1. GaN (gallium mononitride), Mn_Ga, charge +1, spin 3/2, about Cs symmetry, nucleus: Ga with 4 N at 1.93 to 2.00 Å, 3.16 Å from the atom with the most spin, mean of 2 alike: PBEsol on HSE06 geometries (remark: the isotropic part lacks core polarization) Fermi contact term for ⁶⁹Ga 14.9 MHz, dipolar hyperfine coupling T(⁶⁹Ga) (A∥ = A_iso + 2T) 1.00 MHz